DFT results

- layered perovskite KLaTiO4: r2SCAN meta-GGA (remark: without LO-TO splitting) highest optical phonon frequency at Γ 881 cm^-1